According to r²SCAN+rVV10, a cadmium atom occupying an indium lattice site (Cd_In) in In₃AlAs₄ [P4̄3m] (alloy with an ordered atomic arrangement) has a distance from the Cd atom to its nearest neighbour, As (charge 0) of 2.62 Å, a displacement of the Cd atom from the lattice site (charge 0) of 0.00 Å, a distance from the Cd atom to its nearest neighbour, As (charge -1) of 2.62 Å and a displacement of the Cd atom from the lattice site (charge -1) of 0.00 Å. According to DFT (r2SCAN), a cadmium atom occupying an aluminum lattice site (Cd_Al) in InAl₃As₄ [P4̄3m] (alloy with an ordered atomic arrangement) has a distance from the Cd atom to its nearest neighbour, As (charge 0) of 2.62 Å, a displacement of the Cd atom from the lattice site (charge 0) of 0.01 Å, a distance from the Cd atom to its nearest neighbour, As (charge -1) of 2.62 Å and a displacement of the Cd atom from the lattice site (charge -1) of 0.01 Å.